DFT results

## CaPb₂Br₆, neutral Pb vacancy (VPb) in a sheet, calculated in a cell of 27 atoms
DFT-PBEsol results
valence band maximum below the vacuum level: 6.76 eV